At the B3LYP-D4/C-PCM with 12 explicit outer waters level, the neutral complex [Mg(C₅H₇O₂)(OH)(H₂O)₃] in water (octahedral, singlet, ligand bound by 2 carbonyl O; ligand, in any protonation state: acetylacetonate) shows a mean bond length from Mg to the ligand's carbonyl O of 2.072 Å, a mean bond length from Mg to hydroxide of 2.026 Å, a mean bond length from Mg to water of 2.126 Å, a number of hydrogen bonds donated to the outer waters of 6 and a number of hydrogen bonds accepted from the outer waters of 5.